Simulation summary

Q: What does DFT-r2SCAN give for the CoGa3 (100) surface in P42/mnm, no. 136 (top layer 2 Ga, then CoGa2 and, on the other side, top layer CoGa2, then CoGa2)?
A: The surface energy γ̄ (mean of top and bottom surfaces) is 1.33 J/m2 and the mean direction-averaged surface stress (tensile positive) is 1.7 N/m.

Task: estimate the DFT-r2SCAN result for the Y4PdGa12 (110) surface in Im-3m, no. 229 (top layer 2 Ga, then Y2Ga2 and, on the other side, top layer 2 Ga, then Y2PdGa2).
Answer: surface energy γ̄ (mean of top and bottom surfaces) 1.11 J/m2 and mean direction-averaged surface stress (tensile positive) 0.6 N/m

Task: estimate the DFT-r2SCAN result for the MgZnSnF6 (10-10) surface in P312, no. 149 (top layer SnF2, then Mg and, on the other side, top layer Zn, then 2 F).
Answer: surface energy γ̄ (mean of top and bottom surfaces) 0.44 J/m2 and mean direction-averaged surface stress (tensile positive) 0.3 N/m

Q: What does r2SCAN+rVV10 give for the spinel Y2CdS4 (100) surface in Fd-3m, no. 227 (top layer half a layer of Cd, then Y2S4)?
A: The surface energy γ̄ (mean of top and bottom surfaces) is 0.76 J/m2, the occupied surface-state energy referenced to the valence band top is 0.15 eV and the mean direction-averaged surface stress (tensile positive) is 0.6 N/m.

Task: estimate the DFT-r2SCAN result for the La2NiGa10 (001) surface in I4/mmm, no. 139 (top layer half a layer of La, then Ga).
Answer: surface energy γ̄ (mean of top and bottom surfaces) 1.12 J/m2 and mean direction-averaged surface stress (tensile positive) 2.2 N/m

Task: estimate the DFT-r2SCAN result for the (100) surface of Mg4ZrAg in P4/mmm (ending in Mg2Ag over Mg2Zr and, on the other side, ending in Mg2Zr over Mg2Ag).
Answer: surface energy γ̄ (mean of top and bottom surfaces) 1.19 J/m2 and mean direction-averaged surface stress (tensile positive) 1.1 N/m

Q: What does DFT-r2SCAN give for the Y4RhPd3 (001) surface in Pmm2, no. 25 (top layer Y, then Pd)?
A: The surface energy γ̄ (mean of top and bottom surfaces) is 0.98 J/m2 and the mean direction-averaged surface stress (tensile positive) is 1.2 N/m.

Q: What does DFT-r2SCAN give for the BaMg12 (100) surface in I4/mmm, no. 139 (top layer Mg, then Mg and 4 Mg and, on the other side, top layer BaMg4, then Mg)?
A: The surface energy γ̄ (mean of top and bottom surfaces) is 0.73 J/m2 and the mean direction-averaged surface stress (tensile positive) is 0.3 N/m.

Task: estimate the DFT-r2SCAN result for the Ca2BiPtO6 (001) surface in P21/c, no. 14 (top layer O, then 2 Ca and, on the other side, top layer 2 O, then BiPt).
Answer: surface energy γ̄ (mean of top and bottom surfaces) 1.04 J/m2 and mean direction-averaged surface stress (tensile positive) 0.6 N/m

Task: estimate the DFT-r2SCAN result for the (10-11) surface of Ce3BeCrS7 in P63 (ending in S over Be, half a plane of S, S and Ce and, on the other side, ending in S over half a plane of S and Cr).
Answer: surface energy γ̄ (mean of top and bottom surfaces) 0.59 J/m2 and mean direction-averaged surface stress (tensile positive) 0.6 N/m

Task: estimate the DFT-r2SCAN result for the (110) surface of L12 TaRh3 in Pm-3m (ending in TaRh over 2 Rh and, on the other side, ending in 2 Rh over TaRh).
Answer: surface energy γ̄ (mean of top and bottom surfaces) 2.84 J/m2 and mean direction-averaged surface stress (tensile positive) 1.8 N/m

Q: What does DFT-r2SCAN give for the YRh3O6 (001) surface in Cmmm, no. 65 (top layer YRhO4, then Rh2O2 and, on the other side, top layer Rh2O2, then YRhO4)?
A: The surface energy γ̄ (mean of top and bottom surfaces) is 1.54 J/m2 and the mean direction-averaged surface stress (tensile positive) is 0.1 N/m.

Task: estimate the DFT-r2SCAN result for the Ba(O2)3 (22-1) surface in C2/c, no. 15 (top layer O, then half a layer of O, half a layer of O and BaO and, on the other side, top layer O, then half a layer of O, 2 O, half a layer of O and BaO).
Answer: surface energy γ̄ (mean of top and bottom surfaces) 0.18 J/m2 and mean direction-averaged surface stress (tensile positive) 0.2 N/m

Task: estimate the DFT-r2SCAN result for the SrIrIn6 (001) surface in Pmma, no. 51 (top layer 2 In, then In and, on the other side, top layer In, then Sr).
Answer: surface energy γ̄ (mean of top and bottom surfaces) 0.78 J/m2 and mean direction-averaged surface stress (tensile positive) 0.8 N/m

Task: estimate the DFT-r2SCAN result for the L12 Zr3Al (100) surface (top layer ZrAl, then 2 Zr and, on the other side, top layer 2 Zr, then ZrAl).
Answer: surface energy γ̄ (mean of top and bottom surfaces) 1.79 J/m2 and mean direction-averaged surface stress (tensile positive) 2.1 N/m

Task: estimate the DFT-r2SCAN result for the YRh2B2C (001) surface in I4/mmm, no. 139 (top layer B, then 2 Rh and, on the other side, top layer YC, then B).
Answer: surface energy γ̄ (mean of top and bottom surfaces) 2.01 J/m2 and mean direction-averaged surface stress (tensile positive) 1.4 N/m